* BSi2As (space group I-42d): r²SCAN (remark: without LO-TO splitting) highest zone-center phonon frequency 756 cm-1
* Zn2Ge3O8 (space group C2/m): HSE calculated band gap 4.19 eV
* MoIr7 (space group Fm-3m): HSE formation energy -0.14 eV/atom
* IrPt2Sn (space group P4/mmm): r2SCAN+rVV10 volume 15.8 Å³/atom